{"compound": "Sr2UNpS6", "space_group": "P21/c", "method": "r2SCAN+rVV10", "site-resolved magnetic moment (U) [Bohr magnetons]": 1.84, "site-resolved magnetic moment (Np) [Bohr magnetons]": 2.97}
{"compound": "Co2Ni5Pt", "space_group": "Pbam", "method": "DFT (r2SCAN)", "site-resolved magnetic moment (Co) [Bohr magnetons]": 2.01, "site-resolved magnetic moment (Pt) [Bohr magnetons]": 0.38}
{"compound": "Br6 Cs1 Np1 Sr1", "space_group": "P-31c", "method": "r2SCAN+U", "site-resolved magnetic moment (Np) [Bohr magnetons]": 3.78}
{"compound": "Ba5 Sr1", "space_group": "Cmmm", "method": "DFT (r2SCAN)", "site-resolved magnetic moment (Sr) [Bohr magnetons]": -0.04}
{"compound": "As1 Mn1 Pd6", "space_group": "P4/mmm", "method": "DFT (r2SCAN)", "site-resolved magnetic moment (Mn) [Bohr magnetons]": 4.23}
{"compound": "Cd1 Cl2 Eu1 O2 Sr1", "space_group": "Cm", "method": "DFT (r2SCAN)", "site-resolved magnetic moment (Eu) [Bohr magnetons]": 6.65}
{"compound": "C1 Ce1 Na2 O7 P1", "space_group": "P21/m", "method": "r2SCAN+U", "site-resolved magnetic moment (Ce) [Bohr magnetons]": 0.95}
{"compound": "Cu1 Fe1 Pt1 Rh1", "space_group": "F-43m", "method": "DFT (r2SCAN)", "site-resolved magnetic moment (Fe) [Bohr magnetons]": 3.40, "site-resolved magnetic moment (Rh) [Bohr magnetons]": 0.80, "site-resolved magnetic moment (Pt) [Bohr magnetons]": 0.41}